Relaxed structures from a DFT study of these cases:
- tricarbonyl(1,3-cyclohexadiene)ruthenium adsorbed on a full inhibitor layer of trimethoxy(propyl)silane (bound by Si(nPr)(OMe)3 → SiC5H13O2* + CH3O*; 1.7 per nm²) on bare TiN(100)
- the reaction Ru(chd)(CO)3 → Ru(chd)(CO)2* + CO* (Ru(chd)(CO)3 = tricarbonyl(1,3-cyclohexadiene)ruthenium) at a full inhibitor layer of trimethoxy(propyl)silane (bound by Si(nPr)(OMe)3 → SiC5H13O2* + CH3O*; 1.7 per nm²) on bare TiN(100)
- the reaction [CH3O]* + Ru(chd)(CO)3 → [CH3O]Ru(chd)(CO)2* + CO (Ru(chd)(CO)3 = tricarbonyl(1,3-cyclohexadiene)ruthenium) at a full inhibitor layer of trimethoxy(propyl)silane (bound by Si(nPr)(OMe)3 → SiC5H13O2* + CH3O*; 1.7 per nm²) on bare TiN(100)
- tricarbonyl(1,3-cyclohexadiene)ruthenium adsorbed on a full inhibitor layer of trimethoxy(propyl)silane (bound by Si(nPr)(OMe)3 → SiC5H13O2* + CH3O*; 1.7 per nm²), less one molecule per cell, on bare TiN(100)
- the reaction Ru(chd)(CO)3 → Ru(chd)(CO)2* + CO* (Ru(chd)(CO)3 = tricarbonyl(1,3-cyclohexadiene)ruthenium) at a full inhibitor layer of trimethoxy(propyl)silane (bound by Si(nPr)(OMe)3 → SiC5H13O2* + CH3O*; 1.7 per nm²), less one molecule per cell, on bare TiN(100)
- the reaction [CH3O]* + Ru(chd)(CO)3 → [CH3O]Ru(chd)(CO)2* + CO (Ru(chd)(CO)3 = tricarbonyl(1,3-cyclohexadiene)ruthenium) at a full inhibitor layer of trimethoxy(propyl)silane (bound by Si(nPr)(OMe)3 → SiC5H13O2* + CH3O*; 1.7 per nm²), less one molecule per cell, on bare TiN(100)

They can include metastable forms and reference structures, such as a clean host or a free molecule. Learned potentials proposed many of the starting structures, and made any amorphous part.

A slab (C27H56N80O12RuSi3Ti80), relaxed in r2SCAN+rVV10 with the first 80 atoms held:
259
Lattice="13.3585 0 0 0 13.3585 0 0 0 30" pbc="T T F"
N 0 0 6
N 6.679 0 6
Ti 4.676 0.668 6
Ti 11.355 0.668 6
N 2.672 1.336 6
N 9.351 1.336 6
Ti 0.668 2.004 6
Ti 7.347 2.004 6
N 5.343 2.672 6
N 12.023 2.672 6
Ti 3.34 3.34 6
Ti 10.019 3.34 6
N 1.336 4.008 6
N 8.015 4.008 6
Ti 6.011 4.676 6
Ti 12.691 4.676 6
N 4.008 5.343 6
N 10.687 5.343 6
Ti 2.004 6.011 6
Ti 8.683 6.011 6
N 0 6.679 6
N 6.679 6.679 6
Ti 4.676 7.347 6
Ti 11.355 7.347 6
N 2.672 8.015 6
N 9.351 8.015 6
Ti 0.668 8.683 6
Ti 7.347 8.683 6
N 5.343 9.351 6
N 12.023 9.351 6
Ti 3.34 10.019 6
Ti 10.019 10.019 6
N 1.336 10.687 6
N 8.015 10.687 6
Ti 6.011 11.355 6
Ti 12.691 11.355 6
N 4.008 12.023 6
N 10.687 12.023 6
Ti 2.004 12.691 6
Ti 8.683 12.691 6
Ti 0 0 8.112
Ti 6.679 0 8.112
N 4.676 0.668 8.112
N 11.355 0.668 8.112
Ti 2.672 1.336 8.112
Ti 9.351 1.336 8.112
N 0.668 2.004 8.112
N 7.347 2.004 8.112
Ti 5.343 2.672 8.112
Ti 12.023 2.672 8.112
N 3.34 3.34 8.112
N 10.019 3.34 8.112
Ti 1.336 4.008 8.112
Ti 8.015 4.008 8.112
N 6.011 4.676 8.112
N 12.691 4.676 8.112
Ti 4.008 5.343 8.112
Ti 10.687 5.343 8.112
N 2.004 6.011 8.112
N 8.683 6.011 8.112
Ti 0 6.679 8.112
Ti 6.679 6.679 8.112
N 4.676 7.347 8.112
N 11.355 7.347 8.112
Ti 2.672 8.015 8.112
Ti 9.351 8.015 8.112
N 0.668 8.683 8.112
N 7.347 8.683 8.112
Ti 5.343 9.351 8.112
Ti 12.023 9.351 8.112
N 3.34 10.019 8.112
N 10.019 10.019 8.112
Ti 1.336 10.687 8.112
Ti 8.015 10.687 8.112
N 6.011 11.355 8.112
N 12.691 11.355 8.112
Ti 4.008 12.023 8.112
Ti 10.687 12.023 8.112
N 2.004 12.691 8.112
N 8.683 12.691 8.112
Ti 3.346 10.002 10.11
N 6.681 0.001 10.236
Ti 11.348 0.642 10.199
Ti 4.658 0.688 10.226
N 9.346 1.336 10.236
Ti 0.696 1.997 10.199
Ti 7.336 1.995 10.17
N 5.345 2.669 10.247
N 12.036 2.664 10.231
Ti 3.346 3.331 10.223
Ti 10.018 3.335 10.226
N 1.339 4.012 10.236
N 8 3.998 10.238
Ti 5.972 4.668 10.207
Ti 12.694 4.698 10.215
N 10.69 5.349 10.227
Ti 2.024 6.028 10.249
Ti 8.689 6.003 10.218
N 0.01 6.678 10.245
N 6.67 6.677 10.227
Ti 4.654 7.357 10.225
Ti 11.366 7.355 10.213
N 9.349 8.023 10.237
Ti 7.321 8.694 10.221
N 5.329 9.355 10.243
Ti 10.049 10.04 10.21
N 8.019 10.689 10.227
Ti 12.675 11.34 10.235
Ti 5.999 11.363 10.232
N 4.001 12.013 10.236
Ti 2.016 12.704 10.207
Ti 8.705 12.69 10.206
N 0.002 13.355 10.231
N 2.67 1.338 10.261
N 4.003 5.345 10.27
N 2.672 8.028 10.27
Ti 0.667 8.67 10.266
N 12.027 9.346 10.254
N 1.344 10.685 10.255
N 10.692 12.024 10.261
Ti 9.447 1.323 12.218
Ti 12.038 2.685 12.205
Ti 1.353 3.999 12.23
Ti 8.038 4.089 12.216
Ti 10.655 5.242 12.205
Ti 6.661 6.662 12.207
Ti 9.232 8.03 12.21
Ti 1.303 10.701 12.247
Ti 8.041 10.706 12.204
Ti 4.004 12.086 12.221
Ti 13.343 13.352 12.218
N 4.674 0.656 12.331
N 11.365 0.69 12.347
N 0.652 2.007 12.335
Ti 5.213 2.709 12.287
N 6.029 4.663 12.298
N 12.683 4.657 12.341
Ti 0.09 6.635 12.291
N 4.683 7.375 12.331
Ti 2.65 7.931 12.325
Ti 5.478 9.348 12.309
Ti 12.053 9.475 12.3
N 10.007 10.014 12.336
N 1.996 12.685 12.315
N 8.684 12.702 12.321
Ti 6.666 13.235 12.262
N 3.324 3.333 12.357
N 10.024 3.329 12.402
N 2.009 6.004 12.424
N 8.672 6.008 12.398
N 0.667 8.686 12.399
N 7.352 8.687 12.397
N 6.013 11.351 12.375
N 12.716 11.371 12.4
Ti 2.635 1.302 12.487
Ti 4.024 5.377 12.484
Ti 10.67 12.033 12.516
N 11.28 7.321 12.629
N 7.404 2.028 12.725
N 3.272 10.131 12.97
Si 11.511 7.422 14.3
O 2.564 1.161 14.39
Si 7.033 1.8 14.36
O 4.309 5.403 14.384
O 10.551 12.072 14.399
O 6.693 0.159 14.477
O 5.583 2.583 14.545
O 12.965 6.628 14.516
O 5.28 9.507 14.53
O 11.776 9.033 14.579
Si 3.622 9.762 14.575
H 5.867 6.731 14.67
H 0.587 0.668 14.815
H 0.908 2.658 14.827
H 6.299 5.003 14.774
O 2.952 8.267 14.846
H 1.736 12.688 14.837
H 4.663 0.076 14.912
H 11.97 4.274 14.918
H 8.396 7.294 14.91
H 0.892 4.399 14.958
C 5.501 5.73 14.993
H 5.578 11.904 14.992
H 8.566 12.16 14.951
C 1.633 0.397 15.071
H 7.146 10.103 15.132
H 9.323 10.55 15.051
H 11.962 2.536 15.188
H 10.192 5.619 15.242
C 9.502 11.634 15.189
C 5.604 12.967 15.22
H 9.258 1.96 15.362
C 0.55 3.474 15.448
H 4.022 3.505 15.461
C 10.353 6.663 15.548
H 0.834 7.95 15.508
C 6.3 9.525 15.511
C 12.383 3.483 15.555
C 0.427 6.949 15.632
H 11.946 10.784 15.611
C 8.246 2.214 15.71
C 4.809 2.806 15.73
H 1.243 6.234 15.665
H 6.633 8.507 15.709
C 8.999 7.31 15.826
C 11.886 9.72 15.829
H 8.256 3.301 15.872
H 3.293 6.535 15.881
H 1.088 11.048 15.88
H 3.44 11.858 15.909
H 4.371 1.872 16.08
H 5.397 5.782 16.088
C 3.322 7.606 16.059
H 9.127 8.366 16.087
C 3.228 10.8 16.083
H 1.731 0.533 16.158
H 9.72 11.795 16.257
H 5.761 13.107 16.294
H 4.34 7.875 16.355
H 12.772 9.389 16.369
H 11.001 9.53 16.44
H 5.947 9.98 16.439
H 5.443 3.248 16.503
H 10.923 6.591 16.486
H 13.212 6.875 16.562
C 1.799 10.657 16.614
H 8.071 5.544 16.669
H 1.553 9.598 16.726
H 8 0.395 16.832
H 2.236 3.113 16.826
C 1.187 3.392 16.818
C 8.258 6.585 16.944
H 2.641 7.884 16.869
H 3.924 10.49 16.876
O 12.318 13.19 16.921
C 7.959 1.471 17.025
C 11.941 3.693 16.987
H 10.868 3.688 17.15
H 7.294 7.044 17.172
C 12.684 0.787 17.437
H 6.939 1.684 17.363
H 9.96 1.571 17.835
C 0.757 4.328 17.818
C 12.71 4.501 17.882
H 8.851 6.584 17.863
H 1.831 12.421 17.875
C 1.597 11.357 17.951
C 8.939 1.817 18.135
Ru 13.203 2.408 18.317
H 0.567 11.265 18.301
H 8.91 2.885 18.37
H 1.42 4.814 18.525
H 12.254 5.11 18.655
H 2.254 10.93 18.714
H 8.718 1.27 19.054
C 1.322 1.727 19.31
O 2.255 1.326 19.845
C 11.989 2.26 19.788
O 11.246 2.188 20.66

A slab (C18H48N80O9Si3Ti80), relaxed in r2SCAN+rVV10 with the first 80 atoms held:
238
Lattice="13.3585 0 0 0 13.3585 0 0 0 25" pbc="T T F"
N 0 0 6
N 6.679 0 6
Ti 4.676 0.668 6
Ti 11.355 0.668 6
N 2.672 1.336 6
N 9.351 1.336 6
Ti 0.668 2.004 6
Ti 7.347 2.004 6
N 5.343 2.672 6
N 12.023 2.672 6
Ti 3.34 3.34 6
Ti 10.019 3.34 6
N 1.336 4.008 6
N 8.015 4.008 6
Ti 6.011 4.676 6
Ti 12.691 4.676 6
N 4.008 5.343 6
N 10.687 5.343 6
Ti 2.004 6.011 6
Ti 8.683 6.011 6
N 0 6.679 6
N 6.679 6.679 6
Ti 4.676 7.347 6
Ti 11.355 7.347 6
N 2.672 8.015 6
N 9.351 8.015 6
Ti 0.668 8.683 6
Ti 7.347 8.683 6
N 5.343 9.351 6
N 12.023 9.351 6
Ti 3.34 10.019 6
Ti 10.019 10.019 6
N 1.336 10.687 6
N 8.015 10.687 6
Ti 6.011 11.355 6
Ti 12.691 11.355 6
N 4.008 12.023 6
N 10.687 12.023 6
Ti 2.004 12.691 6
Ti 8.683 12.691 6
Ti 0 0 8.112
Ti 6.679 0 8.112
N 4.676 0.668 8.112
N 11.355 0.668 8.112
Ti 2.672 1.336 8.112
Ti 9.351 1.336 8.112
N 0.668 2.004 8.112
N 7.347 2.004 8.112
Ti 5.343 2.672 8.112
Ti 12.023 2.672 8.112
N 3.34 3.34 8.112
N 10.019 3.34 8.112
Ti 1.336 4.008 8.112
Ti 8.015 4.008 8.112
N 6.011 4.676 8.112
N 12.691 4.676 8.112
Ti 4.008 5.343 8.112
Ti 10.687 5.343 8.112
N 2.004 6.011 8.112
N 8.683 6.011 8.112
Ti 0 6.679 8.112
Ti 6.679 6.679 8.112
N 4.676 7.347 8.112
N 11.355 7.347 8.112
Ti 2.672 8.015 8.112
Ti 9.351 8.015 8.112
N 0.668 8.683 8.112
N 7.347 8.683 8.112
Ti 5.343 9.351 8.112
Ti 12.023 9.351 8.112
N 3.34 10.019 8.112
N 10.019 10.019 8.112
Ti 1.336 10.687 8.112
Ti 8.015 10.687 8.112
N 6.011 11.355 8.112
N 12.691 11.355 8.112
Ti 4.008 12.023 8.112
Ti 10.687 12.023 8.112
N 2.004 12.691 8.112
N 8.683 12.691 8.112
N 6.683 0.003 10.236
Ti 11.347 0.645 10.199
Ti 4.659 0.695 10.232
N 9.347 1.337 10.236
Ti 0.698 1.995 10.199
Ti 7.339 1.995 10.18
N 12.036 2.666 10.235
Ti 3.348 3.328 10.225
Ti 10.017 3.337 10.228
N 1.337 4.008 10.232
N 8.001 3.999 10.241
Ti 5.975 4.668 10.215
Ti 12.69 4.696 10.219
N 10.69 5.349 10.231
Ti 2.024 6.021 10.239
Ti 8.69 6.003 10.223
N 0.007 6.673 10.229
N 6.673 6.675 10.23
Ti 4.658 7.346 10.219
Ti 11.364 7.353 10.196
N 2.669 8.019 10.246
N 9.355 8.02 10.239
Ti 0.657 8.664 10.244
Ti 7.334 8.688 10.226
N 12.021 9.348 10.238
N 5.339 9.351 10.239
Ti 3.343 10.002 10.192
Ti 10.042 10.038 10.209
N 1.334 10.69 10.235
N 8.021 10.687 10.228
Ti 12.664 11.346 10.223
Ti 6.008 11.367 10.231
N 4.004 12.022 10.226
Ti 2.017 12.715 10.202
Ti 8.707 12.689 10.21
N 0.001 13.357 10.23
N 2.67 1.342 10.265
N 5.348 2.673 10.252
N 4.004 5.34 10.265
N 10.687 12.025 10.259
Ti 9.454 1.32 12.219
Ti 12.044 2.685 12.209
Ti 1.355 4.003 12.217
Ti 8.041 4.091 12.221
Ti 10.659 5.25 12.214
Ti 6.664 6.657 12.213
Ti 9.243 8.022 12.22
Ti 1.264 10.714 12.2
Ti 8.046 10.7 12.21
Ti 4.01 12.117 12.196
Ti 13.344 13.355 12.215
N 0.652 2.005 12.339
Ti 5.217 2.715 12.294
N 6.027 4.67 12.324
Ti 0.089 6.634 12.266
N 4.679 7.363 12.319
Ti 2.63 7.914 12.288
Ti 5.484 9.345 12.281
Ti 12.036 9.468 12.278
N 10.008 10.01 12.332
N 1.996 12.681 12.338
N 8.687 12.7 12.332
Ti 6.67 13.23 12.265
N 4.672 0.67 12.355
N 11.367 0.688 12.351
N 3.324 3.337 12.351
N 10.027 3.33 12.406
N 12.687 4.66 12.374
N 2.002 5.991 12.407
N 8.679 6.007 12.403
N 0.655 8.694 12.354
N 7.36 8.681 12.411
N 6.012 11.351 12.377
N 12.703 11.37 12.389
Ti 2.622 1.309 12.521
Ti 4.013 5.373 12.49
Ti 10.676 12.026 12.522
N 7.409 2.024 12.709
N 11.302 7.321 12.664
N 3.321 10.063 12.652
Si 7.083 1.78 14.35
Si 11.653 7.444 14.316
Si 3.468 9.835 14.322
O 2.557 1.349 14.428
O 4.201 5.445 14.408
O 10.608 12.009 14.41
O 6.711 0.146 14.462
O 13.164 6.757 14.547
O 11.85 9.08 14.527
O 5.094 9.533 14.534
O 5.682 2.626 14.601
H 5.729 6.823 14.583
O 2.675 8.402 14.584
H 2.058 3.291 14.928
H 8.814 7.921 14.88
H 9.318 10.485 14.933
H 3.041 12.166 14.931
H 0.732 2.103 15.046
H 6.163 5.142 14.986
C 5.351 5.883 15.038
H 4.723 0.119 15.051
H 8.954 4.078 15.139
H 12.786 4.776 15.083
H 1.118 5.316 15.142
H 5.601 11.928 15.104
C 1.816 2.242 15.188
H 10.316 5.65 15.15
C 9.595 11.518 15.217
H 8.686 12.138 15.155
C 0.088 5.606 15.345
H 0.354 9.454 15.331
H 1.697 11.155 15.268
C 5.674 12.997 15.296
H 9.275 1.567 15.357
H 12.508 10.789 15.405
C 2.789 11.202 15.393
C 10.486 6.665 15.533
C 12.667 9.715 15.509
H 6.814 10.146 15.478
H 2.858 6.64 15.605
C 5.998 9.432 15.623
C 8.353 2.078 15.672
H 4.323 3.662 15.711
H 6.414 8.426 15.654
C 4.971 2.797 15.833
C 9.147 7.378 15.778
C 2.672 7.691 15.823
H 4.365 1.917 16.04
C 8.653 3.529 16.042
H 8.363 6.636 15.97
H 5.171 6.109 16.103
H 2.029 2.124 16.262
H 1.704 7.823 16.313
H 9.912 11.49 16.271
H 7.74 4.017 16.398
H 13.341 5.848 16.406
H 5.919 13.165 16.351
H 11.002 6.52 16.491
H 3.463 8.059 16.485
H 12.375 9.393 16.514
H 8.023 1.527 16.565
H 5.68 2.969 16.649
H 5.496 9.641 16.571
H 10.693 3.256 16.72
H 10.025 9.088 16.779
C 9.24 8.348 16.948
C 3.113 11.267 16.889
H 4.197 11.319 17.034
H 2.805 0.039 17.054
C 9.742 3.637 17.102
H 8.307 8.893 17.101
H 9.894 4.667 17.427
H 2.783 10.351 17.392
H 1.38 12.445 17.443
C 2.467 12.481 17.545
H 9.471 7.813 17.872
H 9.479 3.043 17.981
H 2.708 12.546 18.608

A slab (C27H56N80O12RuSi3Ti80), relaxed in r2SCAN+rVV10 with the first 80 atoms held:
259
Lattice="13.3585 0 0 0 13.3585 0 0 0 30" pbc="T T F"
N 0 0 6
N 6.679 0 6
Ti 4.676 0.668 6
Ti 11.355 0.668 6
N 2.672 1.336 6
N 9.351 1.336 6
Ti 0.668 2.004 6
Ti 7.347 2.004 6
N 5.343 2.672 6
N 12.023 2.672 6
Ti 3.34 3.34 6
Ti 10.019 3.34 6
N 1.336 4.008 6
N 8.015 4.008 6
Ti 6.011 4.676 6
Ti 12.691 4.676 6
N 4.008 5.343 6
N 10.687 5.343 6
Ti 2.004 6.011 6
Ti 8.683 6.011 6
N 0 6.679 6
N 6.679 6.679 6
Ti 4.676 7.347 6
Ti 11.355 7.347 6
N 2.672 8.015 6
N 9.351 8.015 6
Ti 0.668 8.683 6
Ti 7.347 8.683 6
N 5.343 9.351 6
N 12.023 9.351 6
Ti 3.34 10.019 6
Ti 10.019 10.019 6
N 1.336 10.687 6
N 8.015 10.687 6
Ti 6.011 11.355 6
Ti 12.691 11.355 6
N 4.008 12.023 6
N 10.687 12.023 6
Ti 2.004 12.691 6
Ti 8.683 12.691 6
Ti 0 0 8.112
Ti 6.679 0 8.112
N 4.676 0.668 8.112
N 11.355 0.668 8.112
Ti 2.672 1.336 8.112
Ti 9.351 1.336 8.112
N 0.668 2.004 8.112
N 7.347 2.004 8.112
Ti 5.343 2.672 8.112
Ti 12.023 2.672 8.112
N 3.34 3.34 8.112
N 10.019 3.34 8.112
Ti 1.336 4.008 8.112
Ti 8.015 4.008 8.112
N 6.011 4.676 8.112
N 12.691 4.676 8.112
Ti 4.008 5.343 8.112
Ti 10.687 5.343 8.112
N 2.004 6.011 8.112
N 8.683 6.011 8.112
Ti 0 6.679 8.112
Ti 6.679 6.679 8.112
N 4.676 7.347 8.112
N 11.355 7.347 8.112
Ti 2.672 8.015 8.112
Ti 9.351 8.015 8.112
N 0.668 8.683 8.112
N 7.347 8.683 8.112
Ti 5.343 9.351 8.112
Ti 12.023 9.351 8.112
N 3.34 10.019 8.112
N 10.019 10.019 8.112
Ti 1.336 10.687 8.112
Ti 8.015 10.687 8.112
N 6.011 11.355 8.112
N 12.691 11.355 8.112
Ti 4.008 12.023 8.112
Ti 10.687 12.023 8.112
N 2.004 12.691 8.112
N 8.683 12.691 8.112
N 6.676 0.005 10.249
Ti 4.665 0.692 10.235
Ti 11.364 0.665 10.208
N 9.35 1.333 10.228
Ti 0.695 1.981 10.199
Ti 7.339 1.998 10.215
N 5.344 2.674 10.249
N 12.037 2.67 10.227
Ti 3.345 3.328 10.22
Ti 10.014 3.335 10.218
N 1.336 4.007 10.228
N 8.001 4.006 10.232
Ti 5.969 4.67 10.212
Ti 12.691 4.693 10.217
N 10.689 5.349 10.23
Ti 2.026 6.026 10.236
Ti 8.69 6.011 10.217
N 0.007 6.671 10.232
N 6.672 6.68 10.232
Ti 4.658 7.349 10.224
Ti 11.367 7.351 10.188
N 9.352 8.015 10.237
Ti 0.659 8.661 10.241
Ti 7.331 8.699 10.233
N 12.023 9.347 10.244
Ti 3.345 10.005 10.186
Ti 10.031 10.008 10.205
N 1.345 10.686 10.24
N 8.023 10.688 10.229
Ti 12.695 11.342 10.242
Ti 6.017 11.363 10.238
N 4.004 12.022 10.244
N 10.687 12.021 10.234
Ti 2.005 12.72 10.213
Ti 8.673 12.693 10.211
N 0 13.353 10.218
N 2.671 1.339 10.266
N 4.003 5.342 10.264
N 2.67 8.022 10.25
N 5.337 9.355 10.252
Ti 9.46 1.318 12.217
Ti 12.041 2.683 12.201
Ti 1.351 4.006 12.212
Ti 8.041 4.096 12.205
Ti 10.659 5.252 12.209
Ti 6.661 6.663 12.215
Ti 9.248 8.03 12.225
Ti 1.261 10.711 12.214
Ti 8.057 10.702 12.247
Ti 10.681 12.014 12.23
Ti 4.014 12.123 12.217
N 0.646 2.012 12.31
Ti 5.212 2.711 12.294
N 3.319 3.337 12.337
N 6.027 4.679 12.314
Ti 0.083 6.628 12.273
N 4.683 7.361 12.326
Ti 2.634 7.907 12.301
N 0.66 8.687 12.349
Ti 5.487 9.357 12.304
Ti 12.037 9.457 12.298
N 10.023 10.011 12.321
N 2.004 12.683 12.349
N 8.71 12.699 12.335
Ti 6.69 13.231 12.296
Ti 13.332 13.345 12.258
N 4.664 0.673 12.356
N 11.359 0.674 12.353
N 10.025 3.335 12.383
N 12.684 4.656 12.363
N 2 5.989 12.402
N 8.678 6.008 12.384
N 7.362 8.679 12.419
N 6.016 11.358 12.383
N 12.686 11.357 12.402
Ti 2.61 1.315 12.533
Ti 4.012 5.366 12.504
N 7.398 2.027 12.615
N 11.293 7.304 12.678
N 3.318 10.079 12.682
Si 7.145 1.887 14.293
Si 11.635 7.409 14.342
O 2.452 1.452 14.402
O 4.175 5.389 14.4
Si 3.447 9.803 14.353
H 8.486 11.1 14.388
O 6.832 0.272 14.482
H 10.17 1.612 14.501
O 5.706 2.684 14.511
O 13.143 6.695 14.527
O 2.734 8.317 14.539
O 11.885 9.039 14.504
O 5.091 9.595 14.557
O 13.189 13.305 14.552
H 5.757 6.694 14.671
H 2.247 3.462 14.813
H 8.549 6.759 14.825
H 0.745 2.498 14.909
H 9.619 9.848 14.938
H 12.803 4.699 15.022
C 1.831 2.478 15.099
H 6.087 4.995 15.083
C 5.31 5.772 15.095
H 1.87 11.502 15.076
H 8.634 3.555 15.204
H 1.113 5.285 15.165
C 0.068 5.541 15.326
H 0.09 10.132 15.271
C 9.03 10.707 15.3
H 4.029 12.699 15.323
H 6.746 8.738 15.393
C 9.747 1.721 15.513
C 8.431 2.506 15.474
H 10.605 5.548 15.488
H 6.411 11.919 15.499
C 10.542 6.637 15.636
C 12.47 9.769 15.592
C 2.711 11.001 15.575
H 4.382 1.666 15.737
C 4.954 2.593 15.731
H 2.785 6.62 15.673
C 9.069 7.038 15.749
C 5.78 9.126 15.715
C 6.865 12.884 15.71
C 13.082 13.267 15.681
H 4.275 3.442 15.753
C 2.48 7.659 15.783
H 8.988 8.123 15.839
H 11.805 10.598 15.846
H 9.587 0.698 15.864
H 11.086 3.376 15.922
H 8.219 10.319 15.932
O 9.778 11.689 15.88
H 1.418 7.731 16.013
H 7.899 12.742 16.031
H 5.074 5.994 16.148
C 3.646 12.074 16.14
H 1.977 2.368 16.183
H 5.225 8.33 16.212
C 10.788 2.424 16.374
H 13.264 5.763 16.383
H 5.942 9.95 16.414
H 2.263 10.434 16.402
H 6.284 0.041 16.477
H 11.683 1.813 16.51
H 8.011 2.54 16.487
H 12.597 9.123 16.465
H 5.632 2.64 16.588
H 11.038 6.809 16.604
H 3.049 8.127 16.591
H 4.515 11.592 16.596
H 2.128 0.137 16.726
H 8.444 5.291 16.879
C 8.391 6.381 16.945
H 7.336 6.66 17.01
C 2.959 12.952 17.175
H 10.454 8.926 17.326
H 10.382 2.637 17.366
H 3.652 0.324 17.6
H 8.038 9.406 17.746
H 8.874 6.685 17.876
H 2.558 12.352 17.996
Ru 9.876 11.666 18.09
C 10.206 9.477 18.23
C 11.672 12.148 18.315
C 9.104 13.357 18.313
C 8.812 9.757 18.421
O 8.599 1.012 18.571
O 12.742 12.326 18.723
H 12.116 9.245 19.175
C 11.059 9.165 19.445
C 8.511 10.653 19.464
H 7.501 11.005 19.641
H 10.899 8.126 19.765
C 9.671 11.137 20.171
C 10.729 10.134 20.595
H 11.625 10.675 20.907
H 9.498 11.939 20.884
H 10.38 9.58 21.476
